{"formula": "rutile stannic oxide", "case": "Ga replacing Sn next to a H interstitial, charge 0, Cs symmetry, local vibrational mode: the 2nd highest of 4, a bend or wag of H across its bond to O", "xc": "PBEsol at r2SCAN's lattice", "vibrational frequency in the harmonic approximation [cm⁻¹]": 1049}
{"formula": "rock-salt magnesia", "case": "O self-interstitial, charge -2, Td symmetry, local vibrational mode: the only one, 3-fold degenerate", "xc": "PBEsol at r2SCAN's lattice", "remark": "its lab check passed, but had no case like this", "vibrational frequency in the harmonic approximation [cm⁻¹]": 813}
{"formula": "bare Ru(0001)", "case": "band of the symmetric stretch of H bonded to Ru and Si (mixed with the antisymmetric stretch of H bonded to Ru and Si; 2 modes per cell) at the reacting site after the step SiH3(NiPr2) → SiH3* + NiPr2*, 1.0 nm² cell", "xc": "DFT (PBEsol)", "remark": "such values missed their lab check in r2SCAN+rVV10; the product may have lower forms", "harmonic freq. (intensity-weighted avg.) [cm⁻¹]": 1728}
{"formula": "β-Si3N4(0001) with 6.0 NH2/nm² and 6.0 NH/nm²", "case": "band of the scissor of NH2 bonded to Si (the higher in wavenumber of 2 such; one mode per cell) at the reacting site before the step N-HfCl(NH2)2* + NH3 → N-Hf(NH2)3* + HCl (earlier: HfCl4 binds at N-H and loses Cl as HCl, then NH3 replaces the grafted group's Cl with NH2, releasing HCl (twice)), 1.5 nm² cell", "xc": "DFT (PBEsol)", "remark": "such values missed their lab check in r2SCAN+rVV10", "vibrational frequency in the harmonic approximation [cm⁻¹]": 1542}
{"formula": "amorphous InGaZnO4 with 6.9 OH/nm²", "case": "band of the Ga-O stretch of O bonded to Ga and Si (mixed with the symmetric Si-C stretch of CH3 bonded to Si; Si-O stretch of O bonded to Ga and Si; one mode per cell) at the reacting site before the step O-H* + O-SiMe2(NMe2)* → (O)2SiMe2* + HNMe2 (earlier: SiMe2(NMe2)2 binds at O-H and loses NMe2 as HNMe2), 1.2 nm² cell", "xc": "rev-vdW-DF2", "remark": "such values missed their lab check in r2SCAN+rVV10; one small patch, and a learned potential made the glass", "vibrational frequency in the harmonic approximation [cm⁻¹]": 496}
{"formula": "β-gallia", "sg": "C2/m, #12", "case": "Li replacing Ga next to Si replacing Ga, charge 0, at a 4-fold site of Ga, C1 symmetry, local vibrational mode: the 3rd highest of 3, mainly a stretch of O-Si", "xc": "r2SCAN meta-GGA", "remark": "its lab check passed, but had no case like this; may lie within the host's longitudinal optical band", "vibrational frequency in the harmonic approximation [cm⁻¹]": 843, "harmonic vibrational frequency with silicon-30 substituted for the defect's silicon-28 atom [cm⁻¹]": 837}
{"formula": "zinc-blende indium(III) phosphide", "case": "Cd replacing In next to Si replacing In, charge 0, Cs symmetry, local vibrational mode: the highest of 8 found about its light atoms, mainly a stretch of P-Si", "xc": "HSE06 at r2SCAN's lattice", "remark": "further local modes may be missing", "harmonic vibrational frequency (64-site supercell, single k-point) [cm⁻¹]": 438}
{"formula": "OH-terminated α-Al2O3(0001) with 15.3 bridging OH nm⁻²", "case": "band of the O-H stretch of hydrogen-bonded OH bonded to two Al (the lower in wavenumber of 2 such; one mode per cell) at the reacting site after the step O-H* + Si(nPr)Cl3 → O-Si(nPr)Cl2* + HCl, 1.4 nm² cell", "xc": "rev-vdW-DF2", "remark": "such values missed their lab check in r2SCAN+rVV10; the product may have lower forms", "vibrational frequency in the harmonic approximation [cm⁻¹]": 3529}